Compound  Space group  Method  Result
Ho3Tl5  Cmcm  r2SCAN  occupation n_5d per Ho atom 2.1; DOS-weighted average of E − EF over occupied Ho 5d states -2.16 eV; occupation n_6s per Tl atom 1.3; DOS-weighted average of E − EF over occupied Tl 6s states -6.77 eV; occupation n_6p per Tl atom 2.0; DOS-weighted average of E − EF over occupied Tl 6p states -2.64 eV
CoMnCr4S8  No. 216  r2SCAN  occupation n_3p per S atom 4.8; barycentre of the filled part of the S 3p band referenced to the valence band edge Ev -3.22 eV
MoIr2  No. 62  r2SCAN  occupation n_4d per Mo atom 5.2; DOS-weighted average of E − EF over occupied Mo 4d states -3.35 eV; occupation n_5d per Ir atom 7.8; DOS-weighted average of E − EF over occupied Ir 5d states -3.86 eV
NiCu4Zn  C2/m  r2SCAN  occupation n_3d per Ni atom 9.0; DOS-weighted average of E − EF over occupied Ni 3d states -1.44 eV; occupation n_3d per Cu atom 9.8; DOS-weighted average of E − EF over occupied Cu 3d states -3.15 eV; occupation n_3d per Zn atom 10; DOS-weighted average of E − EF over occupied Zn 3d states -7.68 eV
Y2Pd3PtAl2  P3m1  r2SCAN  occupation n_4d per Y atom 1.9; DOS-weighted average of E − EF over occupied Y 4d states -2.65 eV; occupation n_4d per Pd atom 9.3; DOS-weighted average of E − EF over occupied Pd 4d states -3.50 eV; occupation n_5d per Pt atom 9.0; DOS-weighted average of E − EF over occupied Pt 5d states -3.69 eV
SrGaF5  No. 87  r2SCAN  occupation n_4s per Ga atom 0.4; barycentre of the filled part of the Ga 4s band referenced to the valence band edge Ev -5.09 eV; occupation n_4p per Ga atom 0.5; barycentre of the filled part of the Ga 4p band referenced to the valence band edge Ev -2.98 eV; occupation n_2p per F atom 5.7; barycentre of the filled part of the F 2p band referenced to the valence band edge Ev -1.46 eV
C22H38N2O6S2  P-1  r²SCAN+rVV10  occupation n_2p per C atom 3.0; barycentre of the filled part of the C 2p band referenced to the valence band edge Ev -4.43 eV; occupation n_1s per H atom 0.6; barycentre of the filled part of the H 1s band referenced to the valence band edge Ev -4.82 eV; occupation n_2p per O atom 4.9; barycentre of the filled part of the O 2p band referenced to the valence band edge Ev -2.91 eV
Ca6IrAg5  Cmmm  r2SCAN  occupation n_5d per Ir atom 8.8; DOS-weighted average of E − EF over occupied Ir 5d states -1.79 eV; occupation n_4d per Ag atom 9.9; DOS-weighted average of E − EF over occupied Ag 4d states -5.13 eV
KLi2UBr6  No. 15  r²SCAN+U  occupation n_3p per K atom 6.0; barycentre of the filled part of the K 3p band referenced to the valence band edge Ev -13.98 eV; occupation n_6d per U atom 1.7; occupation n_5f per U atom 3.2; barycentre of the filled part of the U 5f band referenced to the valence band edge Ev -0.10 eV; occupation n_4p per Br atom 5.5
MnCrNbTe4  Cm  r2SCAN  occupation n_3d per Mn atom 5.5; DOS-weighted average of E − EF over occupied Mn 3d states -3.63 eV; occupation n_3d per Cr atom 4.9; DOS-weighted average of E − EF over occupied Cr 3d states -2.51 eV; occupation n_4d per Nb atom 4.3; DOS-weighted average of E − EF over occupied Nb 4d states -2.42 eV
Am3O3S  No. 148  r2SCAN  occupation n_3p per S atom 4.5; DOS-weighted average of E − EF over occupied S 3p states -3.25 eV
Mg2ScNbO6  No. 146  r2SCAN  occupation n_3d per Sc atom 1.2; barycentre of the filled part of the Sc 3d band referenced to the valence band edge Ev -2.28 eV; occupation n_4d per Nb atom 2.5; barycentre of the filled part of the Nb 4d band referenced to the valence band edge Ev -3.48 eV; occupation n_2p per O atom 5.1; barycentre of the filled part of the O 2p band referenced to the valence band edge Ev -1.81 eV
CaScPt2Ga4  No. 38  r2SCAN  occupation n_4p per Ga atom 2.4; DOS-weighted average of E − EF over occupied Ga 4p states -3.23 eV
doubly ordered perovskite NaYNiWO6  -  r²SCAN+U  occupation n_4d per Y atom 1.1; barycentre of the filled part of the Y 4d band referenced to the valence band edge Ev -2.97 eV; occupation n_3d per Ni atom 8.2; barycentre of the filled part of the Ni 3d band referenced to the valence band edge Ev -2.40 eV; occupation n_5d per W atom 3.0; barycentre of the filled part of the W 5d band referenced to the valence band edge Ev -4.48 eV
V6WRh  No. 65  r2SCAN  occupation n_3d per V atom 3.9; DOS-weighted average of E − EF over occupied V 3d states -1.53 eV; occupation n_5d per W atom 5.2; DOS-weighted average of E − EF over occupied W 5d states -2.32 eV; occupation n_4d per Rh atom 8.2; DOS-weighted average of E − EF over occupied Rh 4d states -3.72 eV
KTl3Mn2Cl9  No. 164  r²SCAN+U+rVV10  occupation n_3p per K atom 6.0; DOS-weighted average of E − EF over occupied K 3p states -12.33 eV; occupation n_6s per Tl atom 2.0; DOS-weighted average of E − EF over occupied Tl 6s states -3.71 eV; occupation n_6p per Tl atom 0.7; occupation n_3d per Mn atom 5.1
NbOTe4Cl4  No. 2  r²SCAN+rVV10  occupation n_5p per Te atom 3.7; barycentre of the filled part of the Te 5p band referenced to the valence band edge Ev -2.49 eV; occupation n_3p per Cl atom 5.4; barycentre of the filled part of the Cl 3p band referenced to the valence band edge Ev -2.93 eV
CuNb13O33  No. 12  r2SCAN  occupation n_3d per Cu atom 9.6; barycentre of the filled part of the Cu 3d band referenced to the valence band edge Ev -0.66 eV; occupation n_4d per Nb atom 2.5; barycentre of the filled part of the Nb 4d band referenced to the valence band edge Ev -5.12 eV; occupation n_2p per O atom 4.8; barycentre of the filled part of the O 2p band referenced to the valence band edge Ev -3.88 eV
C15H13Br2ClN2O3  No. 2  r²SCAN+rVV10  occupation n_2p per C atom 2.7; barycentre of the filled part of the C 2p band referenced to the valence band edge Ev -5.27 eV; occupation n_1s per H atom 0.6; barycentre of the filled part of the H 1s band referenced to the valence band edge Ev -6.15 eV; occupation n_2p per O atom 4.6; barycentre of the filled part of the O 2p band referenced to the valence band edge Ev -4.22 eV
CaIrSi2  No. 63  r2SCAN  occupation n_5d per Ir atom 8.3; DOS-weighted average of E − EF over occupied Ir 5d states -3.40 eV; occupation n_3p per Si atom 3.0; DOS-weighted average of E − EF over occupied Si 3p states -3.75 eV
CsSrCrO4  P21/m  r²SCAN+U  occupation n_5p per Cs atom 5.9; barycentre of the filled part of the Cs 5p band referenced to the valence band edge Ev -8.77 eV; occupation n_3d per Cr atom 4.0; barycentre of the filled part of the Cr 3d band referenced to the valence band edge Ev -5.04 eV; occupation n_2p per O atom 5.0; barycentre of the filled part of the O 2p band referenced to the valence band edge Ev -3.97 eV
K2TlGdI6  C2  r²SCAN+rVV10  occupation n_3p per K atom 6.0; barycentre of the filled part of the K 3p band referenced to the valence band edge Ev -12.70 eV; occupation n_6s per Tl atom 2.0; barycentre of the filled part of the Tl 6s band referenced to the valence band edge Ev -3.62 eV; occupation n_6p per Tl atom 1.0; occupation n_5d per Gd atom 1.8
BiMgCrO5  No. 14  r²SCAN+U  occupation n_2p per O atom 5.0; barycentre of the filled part of the O 2p band referenced to the valence band edge Ev -4.18 eV
LiPuBr5  No. 15  r²SCAN+U  occupation n_6d per Pu atom 2.2; occupation n_5f per Pu atom 4.9; barycentre of the filled part of the Pu 5f band referenced to the valence band edge Ev -1.81 eV; occupation n_4p per Br atom 5.3; barycentre of the filled part of the Br 4p band referenced to the valence band edge Ev -1.26 eV